First-principles data

Formula	Space group	System	Functional	E_form [eV atom⁻¹]
SrCd15Zn8Se16S8	P1	-	HSEsol	-0.8
monoclinic PtNb2Te6	#12	-	r²SCAN+rVV10	-0.5
rhombohedral Y2SiTe	#166	-	HSE06+D3	-1.4
orthorhombic Mn4Ce3Ge4	#71	-	DFT (r2SCAN)	-0.6
hexagonal AuNa2K3P2	#194	-	r²SCAN+rVV10	-0.5
orthorhombic CdPd3La2	#62	-	DFT (r2SCAN)	-0.8
trigonal Pd18Ge9F	#143	no spin	DFT (r2SCAN)	-0.5
rhombohedral IrAc6O12	#148	-	DFT (r2SCAN)	-3.1
CsCl-type PdLi	-	-	DFT (PBEsol)	-0.4
triclinic Ba3Sb2O6	#2	-	DFT (r2SCAN)	-2.4
triclinic SnK2Se3	#2	-	HSE06+D3	-1.0
trigonal CrCeSbO6	#163	-	r²SCAN+U	-2.5
monoclinic GaFeMn4	#12	no spin	DFT (r2SCAN)	0.5
triclinic Al8In7Cu16BSe16S16	#1	-	r²SCANh	-0.8
Ni16SnSi15O48	P1	-	r²SCAN+U	-2.3
monoclinic AlNa3Se3	#14	-	r²SCAN+rVV10	-1.3